Computed values

Q: What does TASK give for MgBe2N2 (space group P-3m1, trigonal)?
A: The calculated E_g^dir is 6.961 eV.

Task: estimate the PBEsol result for Pd4AuIn (space group C2/m, monoclinic).
Answer: average volume per atom 16 Å3/atom